CoMnRhTi (space group F-43m)
functional: DFT (r2SCAN)
volume-normalised absorption cross-section of a small spherical particle in water over 400–700 nm: 7.2 μm²/μm³
volume-normalised absorption cross-section of a small spherical particle in water over 700–1350 nm: 3.6 μm²/μm³

Ir4MnRh (space group C2/m)
functional: DFT (r2SCAN)
K0: 300 GPa

As2Au (space group C2/c)
functional: DFT (r2SCAN)
volume-normalised absorption cross-section of a small spherical particle in water over 400–700 nm: 10 μm²/μm³
volume-normalised absorption cross-section of a small spherical particle in water over 700–1350 nm: 6.9 μm²/μm³

CoTi2 (space group Cmcm)
functional: DFT (r2SCAN)
avg. Bader charge (Ti): 0.79 e
avg. Bader charge (Co): -1.57 e

CaW2B6 (space group Immm)
functional: DFT (r2SCAN)
modulus of rigidity: 169 GPa
Young's modulus: 411 GPa
Poisson ratio (ν): 0.21
density ρ: 8.39 g/cm^3
bulk modulus B: 237 GPa
Ranganathan–Ostoja-Starzewski anisotropy index: 0.18

YPd2In (space group P63/mmc)
functional: DFT (r2SCAN)
principal EFG component Vzz at the Y site: -4.57 ×10²¹ V/m²
(Vxx − Vyy)/Vzz at the Y site: 0.00
principal EFG component Vzz at the Pd site: -1.23 ×10²¹ V/m²
(Vxx − Vyy)/Vzz at the Pd site: 0.00
size of the Pd NMR quadrupolar coupling CQ: 19.6 MHz
position of the highest-frequency peak in the palladium NQR spectrum: 5.88 MHz

GaRh4Si3 (space group R3)
functional: DFT (r2SCAN)
plasma frequency: 3.03 eV
vF,rms: 2.82 ×10⁵ m/s
ρ·λ: 15.9 ×10⁻¹⁶ Ω m²
smallest principal plasma frequency: 3.01 eV
largest intraband plasma frequency: 3.09 eV
resistivity–mean free path product along the best axis: 15.3 ×10⁻¹⁶ Ω m²

As3Ca2NiRh4 (space group P-4m2)
functional: DFT (r2SCAN)
Ca-3d N(EF) per eV per Ca atom: 0.30
Ni-3d N(EF) per eV per Ni atom: 0.79
Rh-4d N(EF) per eV per Rh atom: 0.50
As-4s N(EF) per eV per As atom: 0.031
As-4p N(EF) per eV per As atom: 0.42

CaH6KRh (space group F-43m)
functional: DFT (r2SCAN)
modulus of rigidity: 21.8 GPa
Young's modulus: 55.2 GPa
Poisson ratio (ν): 0.27
density ρ: 2.95 g/cm^3
bulk modulus B: 39.2 GPa
Ranganathan–Ostoja-Starzewski anisotropy index: 0.11

AlRh5Ta2 (space group Pbam)
functional: DFT (r2SCAN)
optical dielectric constant (real part, 633 nm): 18
ε2 at 633 nm: 26

Tl2ZrBr6 (space group R-3)
functional: r2SCAN+rVV10
formation energy: -1.36 eV/atom

In2MnRh3 (space group P-3m1)
functional: DFT (r2SCAN)
Mn 3d orbital occupancy per atom: 5.4
normalized first moment of the occupied Mn 3d projected density of states about EF: -2.93 eV
Rh 4d orbital occupancy per atom: 8.5
normalized first moment of the occupied Rh 4d projected density of states about EF: -2.33 eV
In 5s orbital occupancy per atom: 1.1
normalized first moment of the occupied In 5s projected density of states about EF: -6.64 eV

IrRhSr2Zn6 (space group R-3m)
functional: DFT (r2SCAN)
volume-normalised absorption cross-section of a small spherical particle in water over 400–700 nm: 19 μm²/μm³
volume-normalised absorption cross-section of a small spherical particle in water over 700–1350 nm: 9.9 μm²/μm³

I12PtTb7 (space group R-3)
functional: hybrid DFT (HSE06)
remark: 4f moments left out
magnitude of the largest Tb magnetic moment within atomic spheres: 0.28 μ_B

FN3Pa2 (space group C2/m)
functional: r2SCAN shifted to the HSE06 gap
absorption threshold for vertical transitions at α = 1 μm⁻¹: 3.07 eV
calculated E_onset − Eg: 0.13 eV
absorption threshold for vertical transitions at α = 10 μm⁻¹: 3.35 eV
α_direct at λ = 589 nm: 0.00 per μm
ideal solar cell efficiency for a 0.5 μm thick absorber with direct absorption only: 3.7 %

Hf2Ti3Ir (space group P63/mmc)
functional: DFT (r2SCAN)
average spin moment per Ti atom including induced moments: 0.30 μ_B

potassium lutetium double phosphate (space group P2_1/m)
functional: DFT (r2SCAN)
hole effective mass along a: 7.8 m₀
hole effective mass along the b axis: 9.9 m₀
mh* (⊥ ab plane): 15 m₀

CsFNpSe2 (space group P2_1/m)
functional: r2SCAN+rVV10
avg. Bader charge (Cs): 0.85 e
avg. Bader charge (Np): 2.08 e
avg. Bader charge (Se): -1.09 e
avg. Bader charge (F): -0.76 e

BaAu2InS4 (space group I222)
functional: r2SCAN+rVV10
reflectance at a wavelength of 450 nm: 28 %
reflectance at a wavelength of 550 nm: 20 %
reflectance at a wavelength of 633 nm: 18 %
reflectance at a wavelength of 650 nm: 18 %

Ba6Cu3O11Y (space group Cm)
functional: DFT (r2SCAN)
principal EFG component Vzz at the Y site: -18.4 ×10²¹ V/m²
(Vxx − Vyy)/Vzz at the Y site: 0.26

Na3AlCr2Se6 (space group C2/m)
functional: DFT (r2SCAN)
Al 3p orbital occupancy per atom: 1.7
Cr 3d orbital occupancy per atom: 4.7
mean energy of the filled chromium 3d states measured from the valence band edge: -1.95 eV
Se 4p orbital occupancy per atom: 4.8
mean energy of the filled selenium 4p states measured from the valence band edge: -2.44 eV

C3Cr2Sc4Si3 (space group C2/c)
functional: DFT (r2SCAN)
plasma frequency: 1.14 eV
vF,rms: 1.62 ×10⁵ m/s
ρ·λ: 74.8 ×10⁻¹⁶ Ω m²
smallest principal plasma frequency: 0.97 eV
largest intraband plasma frequency: 1.29 eV
resistivity–mean free path product along the best axis: 70.8 ×10⁻¹⁶ Ω m²

P2Se6Sn (space group R3)
functional: r2SCAN+rVV10 shifted to the HSE06 gap
calculated E_onset − Eg: 0.29 eV
absorption threshold for vertical transitions at α = 10 μm⁻¹: 2.12 eV
α_direct at λ = 589 nm: 9.5 per μm
ideal solar cell efficiency for a 0.5 μm thick absorber with direct absorption only: 22.5 %

EuGeK2Se5 (space group P2_1/c)
functional: r2SCAN+rVV10
magnetization: 0.32 T